HZO [No. 7], Sc<sub>Hf</sub>–V<sub>O</sub> complex, on the O site with 2 Hf + 1 Zr neighbours at a mean 2.11 Å, net spin 0 μB at charge +1 and 1 μB at charge 0 by HISS (remark: such barriers missed their lab check, and real ones can be far lower) → classical capture barrier from the configuration-coordinate curves (electron capture at charge +1) 0.09 eV, Marcus capture barrier (electron capture at charge +1) 0.07 eV
a Si dangling bond (backed by two Si and one O) near the interface of HfO2/SiO2 on Si(001) (model 2), 0.5 Å into the Si from interface 1, the upper (001) face of Si against SiO2, total charge 0, reaction: Si• + HF → Si-F + H by HISS (remark: one path at one site in one model; the released atom ends up bonded, not free; an end point may not be fully relaxed; not checked against measurements) → energy of the transition state relative to the neutral dangling bond alone and HF in the gas 0.94 eV, energy of the final state relative to the neutral dangling bond alone and HF in the gas -2.35 eV